Simulation summary

We ran r²SCAN on a Zn2GeO4(21-31) slab (space group R-3) and found that its specific surface energy is 1.01 J m⁻².
When the (10-1) surface of LaSiAs2P (space group P21) is calculated with r²SCAN, the specific surface energy is 0.72 J m⁻².
We ran strained cells' stresses (r2SCAN) on Mg3BN3 (space group P4/mmm) and found that its longitudinal elastic modulus (AMSET input) is 204 GPa.
When YTlTe2 (R-3m) is measured, the density is 6.49 g/cm³ (α-NaFeO2 type, X-ray density). We ran r2SCAN+rVV10 on YTlTe2 (space group R-3m) and found that its mass per unit volume is 6.65 g cm⁻³, its signed distance to the hull of all other phases (positive above) is -54 meV per atom and its cohesive energy per atom is 4.15 eV per atom.
When In3La6NaTe14 (space group P3) (temperature: 300) is calculated with Boltzmann equation in PET-MAD, on a structure that the potential relaxed and DFT didn't, the off-diagonal share of the lattice thermal conductivity at 300 K in an MLIP-based BTE calculation is 27.15 %, the τ_4ph⁻¹/τ_tot⁻¹ for heat-carrying phonons at T = 300 K (machine-learned potential, Boltzmann equation) is 5.9 %, the mean free path above which phonons carry half of the heat at 300 K (Boltzmann transport, machine-learned potential) is 17.4 nm, the lattice thermal conductivity along the a axis at 300 K from the Boltzmann transport equation with a machine learning interatomic potential is 0.50 W/m·K, the b-axis lattice thermal conductivity at 300 K (machine-learned interatomic potential, phonon BTE) is 0.50 W/m·K and the κ_ph ∥ c (300 K, BTE, ML potential) is 0.57 W/m·K.
We ran r²SCAN on LaRhAs (space group I41md) and found that its calculated band gap E_g is 0.00 eV.
We ran r2SCAN, from the optical spectrum on Li4NbO4 (space group I4/m) and found that its Drude plasma energy ħω_p is 3.18 eV.
We ran HSE on CeHfTaO6 (space group P312) and found that its calculated band gap E_g is 3.96 eV.